non-crystalline InGaZnO4 formed by cooling at 270 kelvin per picosecond, Zn atom (bonded to 4 O at 1.91 to 2.13 Å), undefected host, quenched structure no. 8 by LAK on r2SCAN geometries (remark: such values missed their lab check; a learned potential made the glass; the sign means little, as η is near 1) => ⁶⁷Zn quadrupolar coupling constant C_Q 26.0 MHz